Computed values

formula; case; method; remark; C_Q(¹⁷O) [MHz]; η (EFG)
low-density a-InGaZnO4 model with ρ = 5.53 g·cm⁻³; "O atom (bonded to 3 Ga; 3.58 Å from the defect) at interstitial H (charge -1; as H on metal; nearest metals Zn at 1.6 Å, Zn at 1.7 Å, In at 3.2 Å, In at 3.4 Å and Zn at 3.4 Å)"; DFT (r2SCAN); "such values missed their lab check; a learned potential made the glass; usually not the lowest form at this charge"; 5.62; 0.12